When BiNbO4 (I-4m2) is calculated with r²SCAN, the formation energy from the elements is -2.16 eV atom⁻¹.
We ran r²SCAN on OsLa<sub>4</sub>I<sub>4</sub> (No. 15) and found that its mean atomic volume is 38.7 Å3/atom.